Calculated properties

Crystal & Symmetry & Theory & Theoretical energy band gap [eV] \\
\hline
Si7B6O23 & R3 & r2SCAN & 6.40 \\
sodium hafnium rhenium hydride NaHfReH$_6$ & F$\bar{4}$3m, No. 216 & HSE06 & 3.27 \\
hafnium nickel silicide HfNiSi & Pnma, No. 62 & HSE06 & 0.00 \\
KInTe2 & I-4m2 & HSE06 & 1.30 \\